Simulation summary

crystal & case & method & remark & result \\
\hline
MgO (magnesium monoxide) & gallium dopant on a magnesium site, charge -1, atom: Mg with 6 O at 1.95 to 2.12 Å, 4.3 Å from the defect & PBEsol ΔSCF on r2SCAN geometries & such values missed their lab check, which had only other elements; the frozen core may make Mg's shifts 10 to 20% too large & Mg 2p binding energy shift with respect to the pristine bulk -0.72 eV \\
GaN (gallium mononitride) & magnesium–vacancy defect pair (Mg$_{Ga}$–v$_{N}$), charge +2, atom: Mg with 3 N at 1.96 to 1.97 Å, part of the defect & PBEsol ΔSCF on r2SCAN geometries & such values missed their lab check, which had only other elements; the frozen core may make Mg's shifts 10 to 20% too large & Mg 2p binding energy minus that of magnesium substituting for gallium in charge state -1 1.97 eV \\